Relaxed structures from a DFT study of these cases:
- solid Cr(C14H24N)2 (C14H24N has SMILES Cc1c(C(C)(C)C)[n-]c(C(C)(C)C)c1C); molecular crystal
- gaseous Cr(C14H24N)2 (C14H24N has SMILES Cc1c(C(C)(C)C)[n-]c(C(C)(C)C)c1C)

They can include metastable forms, forms that only their symmetry keeps from distorting, and reference structures, such as a clean host or a free molecule. Many lattices were held, and may come from another functional.

The crystal (Cr(C14H24N)2, net moment 8 μB), relaxed in rev-vdW-DF2 with the lattice free:
{"group": "P2_1/c", "cell": {"a": 8.917, "b": 31.863, "c": 10.378, "beta": 115.41}, "sites": [["C", "4e", 0.0198, 0.2028, 0.5037], ["C", "4e", 0.0359, 0.554, 0.0403], ["C", "4e", 0.047, 0.1237, 0.5822], ["C", "4e", 0.0638, 0.6181, 0.189], ["C", "4e", 0.0708, 0.6014, 0.0529], ["C", "4e", 0.074, 0.1677, 0.6101], ["C", "4e", 0.0911, 0.132, 0.0157], ["C", "4e", 0.1603, 0.1724, 0.7615], ["C", "4e", 0.1831, 0.1309, 0.8212], ["C", "4e", 0.2041, 0.2132, 0.8407], ["C", "4e", 0.2305, 0.1178, 0.9747], ["C", "4e", 0.234, 0.7044, 0.7714], ["C", "4e", 0.2417, 0.0697, 0.9878], ["C", "4e", 0.247, 0.6084, 0.0637], ["C", "4e", 0.2973, 0.5311, 0.7672], ["C", "4e", 0.319, 0.7032, 0.5704], ["C", "4e", 0.3434, 0.5509, 0.5551], ["C", "4e", 0.3743, 0.0735, 0.4395], ["C", "4e", 0.3837, 0.7024, 0.7337], ["C", "4e", 0.386, 0.173, 0.4297], ["C", "4e", 0.3971, 0.137, 0.078], ["C", "4e", 0.4272, 0.0153, 0.7374], ["C", "4e", 0.4288, 0.547, 0.7187], ["C", "4e", 0.4397, 0.1019, 0.5667], ["C", "4e", 0.4477, 0.1467, 0.5621], ["C", "4e", 0.4711, 0.6609, 0.7925], ["C", "4e", 0.4862, 0.5901, 0.7857], ["C", "4e", 0.4933, 0.7411, 0.7982], ["Cr", "4e", 0.3114, 0.1306, 0.691], ["H", "4e", 0.0307, 0.6201, 0.5611], ["H", "4e", 0.0491, 0.5407, 0.9479], ["H", "4e", 0.0603, 0.1983, 0.4183], ["H", "4e", 0.0646, 0.1184, 0.3221], ["H", "4e", 0.0685, 0.2332, 0.5546], ["H", "4e", 0.0829, 0.1665, 0.0199], ["H", "4e", 0.091, 0.0472, 0.4737], ["H", "4e", 0.1139, 0.1197, 0.1217], ["H", "4e", 0.1145, 0.6501, 0.2164], ["H", "4e", 0.1169, 0.7052, 0.0484], ["H", "4e", 0.1224, 0.0549, 0.9195], ["H", "4e", 0.1235, 0.5381, 0.138], ["H", "4e", 0.1383, 0.5978, 0.2801], ["H", "4e", 0.1421, 0.216, 0.9122], ["H", "4e", 0.1522, 0.6771, 0.728], ["H", "4e", 0.1611, 0.7332, 0.7277], ["H", "4e", 0.1637, 0.2402, 0.7673], ["H", "4e", 0.1949, 0.5538, 0.7392], ["H", "4e", 0.2325, 0.6771, 0.5207], ["H", "4e", 0.2338, 0.5714, 0.5209], ["H", "4e", 0.244, 0.5011, 0.714], ["H", "4e", 0.2545, 0.7331, 0.5281], ["H", "4e", 0.255, 0.5975, 0.9661], ["H", "4e", 0.2755, 0.7047, 0.8879], ["H", "4e", 0.2759, 0.0608, 0.0996], ["H", "4e", 0.2817, 0.6419, 0.0788], ["H", "4e", 0.2917, 0.0901, 0.342], ["H", "4e", 0.3033, 0.5196, 0.5075], ["H", "4e", 0.3043, 0.1551, 0.3349], ["H", "4e", 0.305, 0.0467, 0.4528], ["H", "4e", 0.3161, 0.2005, 0.4377], ["H", "4e", 0.3242, 0.028, 0.7574], ["H", "4e", 0.3359, 0.0571, 0.9565], ["H", "4e", 0.338, 0.2165, 0.9071], ["H", "4e", 0.3382, 0.5909, 0.1558], ["H", "4e", 0.3511, 0.5258, 0.8833], ["H", "4e", 0.3771, 0.0072, 0.6234], ["H", "4e", 0.3899, 0.1715, 0.0834], ["H", "4e", 0.3918, 0.2401, 0.7167], ["H", "4e", 0.4208, 0.7, 0.5378], ["H", "4e", 0.4245, 0.7302, 0.2468], ["H", "4e", 0.4266, 0.5643, 0.5126], ["H", "4e", 0.4324, 0.1249, 0.1865], ["H", "4e", 0.471, 0.5141, 0.2984], ["H", "4e", 0.4728, 0.2439, 0.5872], ["H", "4e", 0.4774, 0.0606, 0.4197], ["H", "4e", 0.49, 0.1848, 0.4089], ["H", "4e", 0.4962, 0.1293, 0.0453], ["N", "4e", 0.1141, 0.1015, 0.7106], ["N", "4e", 0.4334, 0.6262, 0.701]]}

A free molecule (28 C, 1 Cr, 48 H and 2 N atoms, net moment 2 μB), relaxed in rev-vdW-DF2:
79
pbc="F F F"
H -4.47 -0.353 -1.556
H -4.286 0.226 -3.234
H -4.072 1.356 -1.875
H -1.203 -1.807 -2.716
H -2.626 -1.516 -3.749
H -2.821 -2.188 -2.101
H -1.809 1.97 -2.866
H -1.905 0.748 -4.146
H -0.525 0.753 -3.001
H -0.757 -2.464 4.317
H -1.362 -0.799 4.243
H 0.196 -1.21 3.48
H -3.569 -2.491 1.749
H -3.527 -1.301 3.079
H -3.143 -3.014 3.404
H 0.141 -3.082 1.581
H -1.421 -3.502 0.85
H -1.039 -4.04 2.516
H 0.674 -1.064 -3.24
H 1.951 -2.148 -3.851
H 2.333 -0.46 -3.392
H 1.512 -3.585 -0.483
H 1.339 -3.823 -2.231
H 0.141 -2.84 -1.328
H 3.783 -2.951 -2.419
H 3.845 -2.586 -0.678
H 4.166 -1.297 -1.868
H 3.833 2.963 0.369
H 3.383 4.314 -0.708
H 3.602 2.671 -1.376
H 1.107 4.41 -1.748
H 1.283 2.753 -2.405
H -0.125 3.166 -1.407
H 1.196 4.844 0.621
H 1.897 3.704 1.783
H 0.222 3.475 1.22
H -2.288 2.817 -1.124
H -1.824 3.256 0.528
H -3.462 2.666 0.196
H -1.684 2.476 2.532
H -0.83 1.174 3.387
H -2.602 1.201 3.354
H 3.63 -1.754 1.696
H 2.292 -2.793 1.173
H 2.101 -1.751 2.594
H 2.196 0.303 3.234
H 3.133 1.676 2.616
H 1.386 1.841 2.868
N -1.625 -1.156 -0.025
N 1.521 0.591 -1.147
C -3.894 0.323 -2.208
C -2.25 -1.476 -2.714
C -1.609 0.914 -3.097
C -0.826 -1.571 3.674
C -3.038 -2.2 2.668
C -0.929 -3.218 1.79
C 1.73 -1.342 -3.132
C 1.208 -3.09 -1.418
C 3.55 -2.187 -1.66
C 3.23 3.24 -0.51
C 0.951 3.34 -1.538
C 1.233 3.781 0.911
C -2.398 2.535 -0.071
C -1.698 1.399 2.752
C 2.532 -1.806 1.584
C 2.168 1.147 2.53
C -2.393 -0.043 -2.179
C -1.546 -1.935 2.366
C 2.047 -1.832 -1.711
C 1.731 2.942 -0.276
C -1.919 0.022 -0.73
C -1.506 -0.821 1.331
C 1.792 -0.714 -0.705
C 1.621 1.444 -0.039
C -1.983 1.119 0.191
C -1.711 0.589 1.49
C 2.062 -0.688 0.703
C 1.943 0.671 1.126
Cr 0.014 0.076 0.157
